Calculated properties

r2SCAN ΔSCF on r2SCAN+rVV10 geometries run on bare Cu(111), surface Cu atom (bonded to 9 Cu, and to C of the adsorbate; 0.2 Å above the adsorbate-free surface's top heavy atom; one of 2 alike) beside intact adsorbed MgCp2, coverage 1.14 per nm² (remark: its lab check passed, but had no case like this; partly dissociated, with a bond stretched by over 18%; at best metastable, as a reacted form is lower) finished: Cu 2p3/2 binding energy (referenced to the Fermi level, calibrated to one measured line) = 932.58 eV, Cu 2p3/2 BE shift from the substrate signal = -0.22 eV, initial-state Cu 2p3/2 chemical shift referenced to the substrate signal = -0.25 eV, core-hole screening contribution to the Cu 2p3/2 BE shift relative to the substrate signal = 0.03 eV